Calculated properties

Calculations on AlScCO (P6_3mc) (+1.6% [1-100] uniaxial strain) with PBEsol yield an energy relative to the unstrained cell of 2.677 meV/atom and a uniaxial stress, positive in tension of 4.788 GPa.

Calculations on Al2GaB2Sb5 (R3m) ([0001] axis strained by -1.5%, remaining dimensions unchanged) with AM05 yield an energy relative to the unstrained cell of 2.589 meV/atom and a uniaxial stress, positive in tension of -2.257 GPa.

Calculations on MnLiCsTe2 (I-4m2) ((001) in-plane biaxial strain of +1.6%) with SevenNet-0 (machine-learned potential) (remark: not the ground state) yield an energy relative to the unstrained cell of 1.548 meV/atom and a mean in-plane stress, positive in tension of 0.447 GPa.

Calculations on ordered Ga0.25Al0.75Sb0.75As0.25 (Pmm2) ((100) in-plane biaxial strain of -0.75%) with r2SCAN yield an energy relative to the unstrained cell of 1.241 meV/atom and a mean in-plane stress, positive in tension of -0.965 GPa.